Calculated properties

Crystal  Symmetry  Case  Theory  Result
Hf3TiPt6  Amm2  +1% biaxial strain in the (001) plane, other dimensions held  mBEEF  electronic DOS in a window of about ±0.2 eV centered on the Fermi energy 0.479 states/eV per atom
D022 VAl3  I4/mmm  -  DFT (r2SCAN)  electronic DOS in a window of about ±0.2 eV centered on the Fermi energy 0.209 states/eV per atom; Fermi velocity averaged over the Fermi surface 2.055 10⁵ m/s; Voigt–Reuss–Hill shear modulus 111.6 GPa; Hill Young's modulus E_H 261.7 GPa; C11 247.4 GPa; C12 102.0 GPa
rhombohedral Ga3Ge2  R-3m  -  r²SCAN-L  electronic DOS in a window of about ±0.2 eV centered on the Fermi energy 0.386 states/eV per atom
Ni2Ge  P63/mmc  -  DFT (LDA)  electronic DOS in a window of about ±0.2 eV centered on the Fermi energy 0.607 states/eV per atom
tetragonal YFeIrSi2  I-4m2  -  DFT-PBEsol  electronic DOS in a window of about ±0.2 eV centered on the Fermi energy 0.465 states/eV per atom; Voigt–Reuss–Hill shear modulus 100.2 GPa; Hill Young's modulus E_H 251.9 GPa; C11 294.7 GPa; C12 119.0 GPa; C13 111.0 GPa
tetragonal MgTaCo4Ga2  P4/mmm  +2.25% [110] uniaxial strain, lateral dimensions fixed  DFT-PBEsol  electronic DOS in a window of about ±0.2 eV centered on the Fermi energy 0.629 states/eV per atom; spin polarisation near the Fermi level 39.32 %; largest local spin magnetic moment μ_spin 0.304 μ_B; E_strain 4.078 meV per atom; applied uniaxial stress (σ > 0 for tension) 5.020 GPa
Rh4Ru5  I4/mmm  -  DFT (r2SCAN)  electronic DOS in a window of about ±0.2 eV centered on the Fermi energy 0.970 states/eV per atom
tetragonal LaMnNP  P4/nmm  -  DFT (LDA)  electronic DOS in a window of about ±0.2 eV centered on the Fermi energy 0.561 states/eV per atom; spin polarisation near the Fermi level 5.19 %; largest local spin magnetic moment μ_spin 0.398 μ_B
Co3NiCu2  P4mm  -0.5% biaxial strain in the (001) plane  SCAN+rVV10  electronic DOS in a window of about ±0.2 eV centered on the Fermi energy 0.621 states/eV per atom; spin polarisation near the Fermi level -54.42 %; largest local spin magnetic moment μ_spin 1.887 μ_B
AlB2-type titanium diboride  -  -  hybrid DFT (HSE06)  electronic DOS in a window of about ±0.2 eV centered on the Fermi energy 0.099 states/eV per atom
hexagonal TiIrGe  P-6m2  -  LAK  electronic DOS in a window of about ±0.2 eV centered on the Fermi energy 0.656 states/eV per atom; Fermi velocity averaged over the Fermi surface 4.261 10⁵ m/s
orthorhombic Mg2Pt4B  Cmmm  at 9 GPa  DFT (r2SCAN)  electronic DOS in a window of about ±0.2 eV centered on the Fermi energy 0.274 states/eV per atom